Computed values

Calculations on rutile TiO2 with 1 Lu for Ti and 1 interstitial H in 16 formula units (lowest arrangement found, stress-free, space group P1, the ideal rutile cell's axes a ≤ b, single domain at 0 K and fixed strain) with PBEsol (remark: the same calculation in r2SCAN+rVV10 missed its lab check; the rutile cell can't hold a distortion that may lower it; the cell is polar, so this may be a frozen ferroelectric's response; undoped rutile TiO2 comes out much too soft) yield an average static dielectric constant of 232, an εa(0) of 162, a zero-frequency dielectric constant for E ∥ b of 207 and a zero-frequency relative permittivity for E ∥ c of 327.

With r2SCAN, we obtain for tetragonal (P42/nmc) HfO2 with Y on 12.5% of the cation sites and Mo on 6.25% of the cation sites (stress-free, one quasi-random Hf26Y4Mo2O64 cell) (remark: the same calculation in r2SCAN+rVV10 missed its lab check; the tetragonal cell is distorted, and is tetragonal only on average) a direction-averaged clamped-strain static permittivity of 30.7, a smallest principal component of the clamped static dielectric tensor of 23.4, an intermediate principal component of the static permittivity tensor (clamped) of 32.4 and a maximum principal value of the clamped static dielectric tensor (constant strain) of 36.1.

With PBEsol, we obtain for polar orthorhombic (Pca21) Hf0.5Zr0.5O2 with Mg on 6.25% of the cation sites and Nb on 12.5% of the cation sites (stress-free, one quasi-random Hf13Zr13Nb4Mg2O64 cell) a direction-averaged clamped-strain static permittivity of 26.2, an ε11^S (static, a = long axis) of 23.1, a static relative permittivity εr along the b axis at constant strain of 28.6 and an εcc(0) at fixed strain, c being the polar axis of 27.0.

With HSE06, we obtain for P21/c Hf0.25Zr0.75O2 with 12.5% of the cations replaced by La, charge-balanced by O vacancies at 3.12% site concentration (stress-free, one quasi-random Zr21Hf7La4O62 cell) a direction-averaged clamped-strain static permittivity of 20.1, a smallest principal component of the clamped static dielectric tensor of 17.5, an intermediate principal component of the static permittivity tensor (clamped) of 20.5 and a maximum principal value of the clamped static dielectric tensor (constant strain) of 22.2.

With LDA, we obtain for Y,Ge-codoped polar orthorhombic (Pca2_1) HfO2 with Y on 12.5% and Ge on 6.25% of the cation sites and compensating vacancies on 3.12% of the O sites (stress-free, one quasi-random Hf26Y4Ge2O62 cell) a direction-averaged clamped-strain static permittivity of 24.2, an ε11^S (static, a = long axis) of 19.8, a static relative permittivity εr along the b axis at constant strain of 23.7 and an εcc(0) at fixed strain, c being the polar axis of 29.1.

Calculations on perovskite BaTiO3 with 6 Nd for Ba and 6 Al for Ti in 8 formula units (one quasi-random cell, stress-free, space group Ama2, pseudocubic axes a ≤ b ≤ c, single domain at 0 K and fixed strain) with r2SCAN+rVV10 with PBEsol's Born charges and ε∞ (remark: this method missed its lab check) yield an average static dielectric constant of 32.9, an εa(0) of 36.6, a zero-frequency dielectric constant for E ∥ b of 31.0 and a zero-frequency relative permittivity for E ∥ c of 31.0.

Calculations on Sr-doped t-HfO2 (P42/nmc) with 3.12% cation substitution, 1.56% charge-compensating and 3.12% uncompensated O vacancies per O site (stress-free, one quasi-random Hf31SrO61 cell) with HSE06 (remark: the same calculation in r2SCAN+rVV10 missed its lab check; the tetragonal cell is distorted, and is tetragonal only on average) yield a direction-averaged clamped-strain static permittivity of 28.8, a smallest principal component of the clamped static dielectric tensor of 21.2, an intermediate principal component of the static permittivity tensor (clamped) of 28.5 and a maximum principal value of the clamped static dielectric tensor (constant strain) of 36.8.

Calculations on P21/c Hf0.5Zr0.5O2 with 12.5% of the cations replaced by Eu, charge-balanced by O vacancies at 3.12% site concentration (stress-free, one quasi-random Hf14Zr14Eu4O62 cell) with LDA yield a direction-averaged clamped-strain static permittivity of 18.4, a smallest principal component of the clamped static dielectric tensor of 15.7, an intermediate principal component of the static permittivity tensor (clamped) of 18.9 and a maximum principal value of the clamped static dielectric tensor (constant strain) of 20.5.

With r2SCAN+rVV10 with PBEsol's Born charges and ε∞, we obtain for (La, Li) co-doped anatase TiO2 (1 La_Ti + 1 Li_i in 16 f.u.) (lowest arrangement found, stress-free, space group P1, the ideal anatase cell's axes a ≤ b, single domain at 0 K and fixed strain) (remark: this method missed its lab check; the cell is polar, so this may be a frozen ferroelectric's response) an average static dielectric constant of 40.6, an εa(0) of 45.6, a zero-frequency dielectric constant for E ∥ b of 50.9 and a zero-frequency relative permittivity for E ∥ c of 25.3.

With HSE06, we obtain for P21/c HfO2 with Se substituting for 6.25% of the anions (stress-free, Hf32O60Se4 cell) a direction-averaged clamped-strain static permittivity of 19.9, a smallest principal component of the clamped static dielectric tensor of 17.1, an intermediate principal component of the static permittivity tensor (clamped) of 20.4 and a maximum principal value of the clamped static dielectric tensor (constant strain) of 22.2.

Calculations on (Na, Nb) co-substituted perovskite BaTiO3 (1 Na on Ba sites and 1 Nb on Ti sites per 8 formula units) (one quasi-random cell, stress-free, space group R3m, pseudocubic axes a ≤ b ≤ c, single domain at 0 K and fixed strain) with LDA (remark: the same calculation in r2SCAN+rVV10 missed its lab check; the cell is polar, so this may be a frozen ferroelectric's response) yield an average static dielectric constant of 79.8, an εa(0) of 79.8, a zero-frequency dielectric constant for E ∥ b of 79.8 and a zero-frequency relative permittivity for E ∥ c of 79.8.

Calculations on the tetragonal (P42/nmc) phase of Hf0.5Zr0.5O2 with cation-site La on 6.25% of cation sites and anion-site Cl on 3.12% of anion sites (stress-free, one quasi-random Hf15Zr15La2O62Cl2 cell) with HSE06 (remark: the same calculation in r2SCAN+rVV10 missed its lab check; the tetragonal cell is distorted, and is tetragonal only on average) yield a direction-averaged clamped-strain static permittivity of 37.8, a smallest principal component of the clamped static dielectric tensor of 22.9, an intermediate principal component of the static permittivity tensor (clamped) of 28.7 and a maximum principal value of the clamped static dielectric tensor (constant strain) of 61.9.

With r2SCAN+rVV10, we obtain for HfO2:(Al,H) in the polar Pca2₁ phase, 6.25% cation-site Al and 3.12% anion-site H (stress-free, one quasi-random Hf30Al2O62H2 cell) a direction-averaged clamped-strain static permittivity of 21.1, an ε11^S (static, a = long axis) of 18.3, a static relative permittivity εr along the b axis at constant strain of 22.9 and an εcc(0) at fixed strain, c being the polar axis of 22.3.

Calculations on HfO2 in the tetragonal P42/nmc phase with 12.5% lanthanum and 6.25% molybdenum substitution on the cation sublattice (stress-free, one quasi-random Hf26La4Mo2O64 cell) with HSE06 (remark: the same calculation in r2SCAN+rVV10 missed its lab check; the tetragonal cell is distorted, and is tetragonal only on average) yield a direction-averaged clamped-strain static permittivity of 31.2, a smallest principal component of the clamped static dielectric tensor of 21.3, an intermediate principal component of the static permittivity tensor (clamped) of 34.4 and a maximum principal value of the clamped static dielectric tensor (constant strain) of 37.9.

Calculations on (La, N) co-substituted perovskite BaTiO3 (1 La on Ba sites and 1 N on O sites per 8 formula units) (lowest arrangement found, stress-free, space group Cm, pseudocubic axes a ≤ b ≤ c, single domain at 0 K and fixed strain) with LDA (remark: the same calculation in r2SCAN+rVV10 missed its lab check; the cell is polar, so this may be a frozen ferroelectric's response) yield an average static dielectric constant of 136, an εa(0) of 161, a zero-frequency dielectric constant for E ∥ b of 161 and a zero-frequency relative permittivity for E ∥ c of 85.5.

With PBEsol, we obtain for CaO in the rock-salt structure with Be occupying 1 of the 16 Ca sites in the cell (stress-free, space group R3m, pseudocubic axes a ≤ b ≤ c, single domain at 0 K and fixed strain) (remark: the same calculation in r2SCAN+rVV10 missed its lab check) an average static dielectric constant of 14.6, an εa(0) of 14.6, a zero-frequency dielectric constant for E ∥ b of 14.6 and a zero-frequency relative permittivity for E ∥ c of 14.6.

Calculations on perovskite CaTiO3 doped with La and K on the Ca site (1 and 1 per 8 formula units, respectively) (lowest arrangement found, stress-free, space group R3, pseudocubic axes a ≤ b ≤ c, single domain at 0 K and fixed strain) with LDA (remark: the same calculation in r2SCAN+rVV10 missed its lab check; the perovskite cell's tilts and polarity may come from its cation order; the cell is polar, so this may be a frozen ferroelectric's response; r2SCAN+rVV10 overestimates undoped CaTiO3's permittivity) yield an average static dielectric constant of 113, an εa(0) of 113, a zero-frequency dielectric constant for E ∥ b of 113 and a zero-frequency relative permittivity for E ∥ c of 113.

Calculations on P21/c Hf0.5Zr0.5O2 with 6.25% of the cations replaced by La and 3.12% by W (stress-free, one quasi-random Zr15Hf14La2WO64 cell) with r2SCAN yield a direction-averaged clamped-strain static permittivity of 21.1, a smallest principal component of the clamped static dielectric tensor of 16.9, an intermediate principal component of the static permittivity tensor (clamped) of 21.8 and a maximum principal value of the clamped static dielectric tensor (constant strain) of 24.7.

Calculations on polar o-HfO2 co-doped on the cation sublattice with Al (6.25%) and Mo (3.12%) (stress-free, one quasi-random Hf29Al2MoO64 cell) with HSE06 yield a direction-averaged clamped-strain static permittivity of 23.7, an ε11^S (static, a = long axis) of 18.8, a static relative permittivity εr along the b axis at constant strain of 26.4 and an εcc(0) at fixed strain, c being the polar axis of 26.0.

Calculations on polar orthorhombic (Pca21) ZrO2 with Y on 12.5% of the cation sites and compensating vacancies on 3.12% of the O sites ((001) film at 0% biaxial strain, one quasi-random Zr28Y4O62 cell) with LDA (remark: not checked against measurements; a more distorted form of the stress-free polar phase is lower) yield a direction-averaged clamped-strain static permittivity of 28.2, a low-frequency dielectric constant along the growth direction at constant strain of 38.3, a mean electronic dielectric constant of 5.27, an ε11^S (static, a = long axis) of 20.6, a static relative permittivity εr along the b axis at constant strain of 25.7 and an εcc(0) at fixed strain, c being the polar axis of 38.3.

With LDA, we obtain for MgO (rock salt) with 2 of Mg substituted by Zr plus 2 Mg-site vacancies in 16 formula units (lowest arrangement found, stress-free, space group C2/m, pseudocubic axes a ≤ b ≤ c, single domain at 0 K and fixed strain) (remark: the same calculation in r2SCAN+rVV10 missed its lab check; r2SCAN+rVV10 misses the rise in permittivity seen in real (Be,Mg)O films) an average static dielectric constant of 12.7, an εa(0) of 10.6, a zero-frequency dielectric constant for E ∥ b of 13.7 and a zero-frequency relative permittivity for E ∥ c of 13.7.

Calculations on polar o-ZrO2 co-doped on the cation sublattice with La (12.5%) and W (6.25%) (stress-free, one quasi-random Zr26La4W2O64 cell) with LDA yield a direction-averaged clamped-strain static permittivity of 31.4, an ε11^S (static, a = long axis) of 23.3, a static relative permittivity εr along the b axis at constant strain of 34.3 and an εcc(0) at fixed strain, c being the polar axis of 36.4.

With LDA, we obtain for Hf0.5Zr0.5O2 in the tetragonal P42/nmc phase with 9.38% aluminum and 9.38% vanadium substitution on the cation sublattice (stress-free, one quasi-random Hf13Zr13Al3V3O64 cell) (remark: the same calculation in r2SCAN+rVV10 missed its lab check; the tetragonal cell is distorted, and is tetragonal only on average) a direction-averaged clamped-strain static permittivity of 29.5, a smallest principal component of the clamped static dielectric tensor of 19.4, an intermediate principal component of the static permittivity tensor (clamped) of 28.6 and a maximum principal value of the clamped static dielectric tensor (constant strain) of 40.4.

Calculations on P21/c ZrO2 with 12.5% of the cations replaced by Sc and 6.25% by W (stress-free, one quasi-random Zr26Sc4W2O64 cell) with r2SCAN yield a direction-averaged clamped-strain static permittivity of 21.1, a smallest principal component of the clamped static dielectric tensor of 16.9, an intermediate principal component of the static permittivity tensor (clamped) of 22.0 and a maximum principal value of the clamped static dielectric tensor (constant strain) of 24.3.

With LDA, we obtain for perovskite BaZrO3 with 1 Zn for Zr and 2 La for Ba in 8 formula units (lowest arrangement found, stress-free, space group P1, pseudocubic axes a ≤ b ≤ c, single domain at 0 K and fixed strain) (remark: the same calculation in r2SCAN+rVV10 missed its lab check; the cell is polar, so this may be a frozen ferroelectric's response) an average static dielectric constant of 40.4, an εa(0) of 37.2, a zero-frequency dielectric constant for E ∥ b of 44.2 and a zero-frequency relative permittivity for E ∥ c of 39.8.

Calculations on a (001) superlattice composed of the perovskites CaTiO3 and CaZrO3 (1 and 1 cation planes in turn, stress-free, space group P21, pseudocubic axes a ≤ b, single domain at 0 K and fixed strain) with LDA (remark: the same calculation in r2SCAN+rVV10 missed its lab check; the cell is polar, so this may be a frozen ferroelectric's response; r2SCAN+rVV10 overestimates undoped CaTiO3's permittivity) yield an average static dielectric constant of 63.2, a cross-plane static dielectric constant κ of 45.3, an εa(0) of 92.8, a zero-frequency dielectric constant for E ∥ b of 51.7 and a zero-frequency relative permittivity for E ∥ c of 45.3.

Calculations on polar o-HfO2 co-doped on the cation sublattice with Sc (6.25%) and P (6.25%) (stress-free, one quasi-random Hf28Sc2P2O64 cell) with PBEsol yield a direction-averaged clamped-strain static permittivity of 25.4, an ε11^S (static, a = long axis) of 20.4, a static relative permittivity εr along the b axis at constant strain of 27.6 and an εcc(0) at fixed strain, c being the polar axis of 28.3.

With HSE06, we obtain for the tetragonal (P42/nmc) phase of Hf0.5Zr0.5O2 with cation-site La on 3.12% of cation sites and anion-site H on 1.56% of anion sites (stress-free, one quasi-random Zr16Hf15LaO63H cell) (remark: the same calculation in r2SCAN+rVV10 missed its lab check) a direction-averaged clamped-strain static permittivity of 62.5, a smallest principal component of the clamped static dielectric tensor of 18.9, an intermediate principal component of the static permittivity tensor (clamped) of 75.0 and a maximum principal value of the clamped static dielectric tensor (constant strain) of 93.7.

With r2SCAN+rVV10 with PBEsol's Born charges and ε∞, we obtain for MgO (rock salt) with 2 of Mg substituted by Ge plus 2 Mg-site vacancies in 16 formula units (lowest arrangement found, stress-free, space group P4mm, pseudocubic axes a ≤ b ≤ c, single domain at 0 K and fixed strain) (remark: this method missed its lab check; functionals disagree over twofold along one direction; functionals disagree on whether it's polar; the cell is polar, so this may be a frozen ferroelectric's response; r2SCAN+rVV10 misses the rise in permittivity seen in real (Be,Mg)O films) an average static dielectric constant of 39.2, an εa(0) of 99.6, a zero-frequency dielectric constant for E ∥ b of 9.05 and a zero-frequency relative permittivity for E ∥ c of 9.05.

Calculations on perovskite BaZrO3 with 1 Al for Zr and 1 F for O in 8 formula units (lowest arrangement found, stress-free, space group P4, pseudocubic axes a ≤ b ≤ c, single domain at 0 K and fixed strain) with r2SCAN+rVV10 with PBEsol's Born charges and ε∞ (remark: this method missed its lab check; its symmetry isn't settled) yield an average static dielectric constant of 40.9, an εa(0) of 39.2, a zero-frequency dielectric constant for E ∥ b of 39.2 and a zero-frequency relative permittivity for E ∥ c of 44.3.

Calculations on P21/c HfO2 with 6.25% of the cations replaced by Al and 3.12% by W (stress-free, one quasi-random Hf29Al2WO64 cell) with HSE06 yield a direction-averaged clamped-strain static permittivity of 17.7, a smallest principal component of the clamped static dielectric tensor of 14.8, an intermediate principal component of the static permittivity tensor (clamped) of 18.2 and a maximum principal value of the clamped static dielectric tensor (constant strain) of 20.2.

With HSE06, we obtain for HfO2 in the tetragonal P42/nmc phase with 9.38% yttrium and 9.38% vanadium substitution on the cation sublattice (stress-free, one quasi-random Hf26Y3V3O64 cell) (remark: the same calculation in r2SCAN+rVV10 missed its lab check; the tetragonal cell is distorted, and is tetragonal only on average; the cell is held, and may deform if free) a direction-averaged clamped-strain static permittivity of 34.3, a smallest principal component of the clamped static dielectric tensor of 23.1, an intermediate principal component of the static permittivity tensor (clamped) of 38.0 and a maximum principal value of the clamped static dielectric tensor (constant strain) of 42.0.